At the r2SCAN+rVV10 level, Ca$_2$Ni(CN$_2$)N (Pmmm, No. 47) shows an energy of formation of -0.84 eV/atom.
According to r2SCAN+rVV10, MoGeAs (C2/m, No. 12) has an energy of formation of -0.18 eV/atom.
At the r²SCAN level, V$_2$MoO$_8$ (P1, No. 1) shows an energy of formation of -2.31 eV/atom.
At the r²SCAN level, CuSbSe$_2$ (P3m1, No. 156) shows an energy of formation of -0.20 eV/atom. As measured, CuSbSe2 (Pnma) has a formation enthalpy of -98.5 kJ/mol (298 K, EMF).
At the r²SCAN level, AlB$_4$O$_6$N (P6$_3$mc, No. 186) shows an energy of formation of -2.57 eV/atom.
At the r²SCAN level, K3Be2ZnSb3 (P-6m2) shows an energy of formation of -0.39 eV/atom.
According to r²SCAN, Pd$_3$Sb (Cmcm, No. 63) has an energy of formation of -0.40 eV/atom.
According to r²SCAN, SrZnSi$_2$O$_6$ (C2/c, No. 15) has an energy of formation of -2.86 eV/atom.
According to r²SCAN, ZrNbTc$_2$ (Fm$\bar{3}$m, No. 225) has an energy of formation of -0.43 eV/atom.
At the r2SCAN+rVV10 level, ThOsBe (Imma, No. 74) shows an energy of formation of -0.12 eV/atom.
According to r²SCAN, Sr2Mg2Sb3As (P4mm) has an energy of formation of -0.91 eV/atom.
According to PBEsol, WRePt (P$\bar{6}$m2, No. 187) has an energy of formation of 0.04 eV/atom.
At the vdW-DF-cx level, YCl$_3$ (P6$_3$/mcm, No. 193) shows an energy of formation of -2.39 eV/atom. As measured, YCl3 (monoclinic, C2/m) has a formation enthalpy of -1000 kJ/mol (298 K).
According to r²SCAN, CaGa$_2$GeO$_6$ (P2$_1$/c, No. 14) has an energy of formation of -2.31 eV/atom.
At the r2SCAN+rVV10 level, CsPt$_2$Se$_3$ (R$\bar{3}$m, No. 166) (NM calculation) shows an energy of formation of -0.76 eV/atom.
At the r2SCAN+rVV10 level, Li$_3$NbO$_4$ (I$\bar{4}$3m, No. 217) shows an energy of formation of -2.66 eV/atom.